{"formula": "wurtzite Al0.67Sc0.33N with La on 8.33% of the cation sites", "case": "(0001) film at 0% biaxial strain, one quasi-random Al28Sc16La4N48 cell, single domain", "xc": "r2SCAN meta-GGA", "remark": "not checked against measurements", "piezoelectric constant e33 [C/m²]": 2.32, "piezoelectric constant e31 [C/m²]": -0.60, "piezoelectric constant e15 [C/m²]": -0.41, "piezoelectric constant e31,f of a clamped film [C/m²]": -1.90}
{"formula": "BBB on the mixed aluminum/cobalt-terminated CoAl (110) surface", "xc": "rev-vdW-DF2", "remark": "this method missed its lab check", "formation energy (against BH3(g) and H2(g)) [eV]": -2.68}